{"compound": "o-hafnia", "space_group": "Pca2_1", "system": "Ti_Hf, μ_tot(q = 0) = 0 μB, μ_tot(q = -1) = 1 μB", "method": "HISS", "total mass-weighted distortion ΔQ (0/-1) [amu^½ Å]": 1.95, "maximum atomic displacement between charge states 0 and -1 [angstrom]": 0.17}
{"compound": "4H-silicon carbide", "system": "Fe_i, spin magnetic moments of 2 and 3 μB in charge states +2 and +1, respectively, metastable in charge state +2", "method": "HISS", "remark": "a lower electronic state was found", "total mass-weighted distortion ΔQ (+2/+1) [amu^½ Å]": 1.01, "maximum atomic displacement between charge states +2 and +1 [angstrom]": 0.09}
{"compound": "alpha-quartz silicon dioxide", "space_group": "P3_221", "system": "Ir_i, spin magnetic moments of 0 and 1 μB in charge states -1 and -2, respectively, metastable in charge state -2", "method": "DD-r²SCAN", "total mass-weighted distortion ΔQ (-1/-2) [amu^½ Å]": 11.34, "maximum atomic displacement between charge states -1 and -2 [angstrom]": 0.88}
{"compound": "gallium(III) nitride (GaN)", "system": "Ge_N, μ_tot(q = +1) = 2 μB, μ_tot(q = 0) = 1 μB", "method": "HSE06 hybrid DFT", "total mass-weighted distortion ΔQ (+1/0) [amu^½ Å]": 1.63, "maximum atomic displacement between charge states +1 and 0 [angstrom]": 0.10}
{"compound": "beta-silicon nitride", "system": "Au_Si, μ_tot(q = +1) = 2 μB, μ_tot(q = 0) = 1 μB", "method": "DD-r²SCAN", "remark": "the spin is unsure", "total mass-weighted distortion ΔQ (+1/0) [amu^½ Å]": 0.96, "maximum atomic displacement between charge states +1 and 0 [angstrom]": 0.09}
{"compound": "zinc-blende SiGe", "space_group": "F-43m", "system": "Tc on Si's site, an ordered alloy, net spin 2 μB at charge +1 and 1 μB at charge 0", "method": "HISS", "total mass-weighted distortion ΔQ (+1/0) [amu^½ Å]": 1.05, "maximum atomic displacement between charge states +1 and 0 [angstrom]": 0.05}
{"compound": "monoclinic ZrO2", "space_group": "P21/c", "system": "Si on Zr's site, net spin 1 μB at charge +1 and 0 μB at charge 0, in a metastable form at charge +1", "method": "HISS", "total mass-weighted distortion ΔQ (+1/0) [amu^½ Å]": 2.62, "maximum atomic displacement between charge states +1 and 0 [angstrom]": 0.22}
{"compound": "sinoite (disilicon dinitride oxide)", "system": "V_O, μ_tot(q = -1) = 1 μB, μ_tot(q = -2) = 0 μB", "method": "HISS", "total mass-weighted distortion ΔQ (-1/-2) [amu^½ Å]": 2.58, "maximum atomic displacement between charge states -1 and -2 [angstrom]": 0.29}
{"compound": "alpha-Al2O3", "space_group": "R-3c", "system": "interstitial Co, net spin 2 μB at charge +1 and 1 μB at charge 0", "method": "DD-r²SCAN", "remark": "one charge is never the lowest (negative U)", "total mass-weighted distortion ΔQ (+1/0) [amu^½ Å]": 4.54, "maximum atomic displacement between charge states +1 and 0 [angstrom]": 0.45}
{"compound": "IGZO (InGaZnO4)", "space_group": "P2/m", "system": "N_O, ordered-cation cell, O site, neighbours 2 Ga + 2 Zn, d_avg = 1.99 Å, M = 2 μB (q = +1), M = 1 μB (q = 0), metastable at q = 0", "method": "r2SCAN meta-GGA", "remark": "one charge is never the lowest (negative U)", "total mass-weighted distortion ΔQ (+1/0) [amu^½ Å]": 1.64, "maximum atomic displacement between charge states +1 and 0 [angstrom]": 0.11}
{"compound": "zinc(II) oxide (ZnO)", "system": "V_O-V_O associate, μ_tot(q = +2) = 0 μB, μ_tot(q = +1) = 1 μB", "method": "HSE06 hybrid DFT", "remark": "one charge is never the lowest (negative U)", "total mass-weighted distortion ΔQ (+2/+1) [amu^½ Å]": 6.19, "maximum atomic displacement between charge states +2 and +1 [angstrom]": 0.44}
{"compound": "HfZrO4", "space_group": "Pc", "system": "vacancy of Zr, net spin 0 μB at charge 0 and 1 μB at charge -1", "method": "HISS", "remark": "the same atoms are lower as another defect", "total mass-weighted distortion ΔQ (0/-1) [amu^½ Å]": 6.34, "maximum atomic displacement between charge states 0 and -1 [angstrom]": 1.06}
{"compound": "HfSiO4", "space_group": "I41/amd", "system": "vacancy of O, net spin 1 μB at charge +1 and 0 μB at charge 0", "method": "DD-r²SCAN", "remark": "one charge is never the lowest (negative U)", "total mass-weighted distortion ΔQ (+1/0) [amu^½ Å]": 3.28, "maximum atomic displacement between charge states +1 and 0 [angstrom]": 0.25}
{"compound": "silicon (Si)", "system": "Y_Si, μ_tot(q = 0) = 1 μB, μ_tot(q = -1) = 0 μB", "method": "DD-r²SCAN", "total mass-weighted distortion ΔQ (0/-1) [amu^½ Å]": 4.07, "maximum atomic displacement between charge states 0 and -1 [angstrom]": 0.35}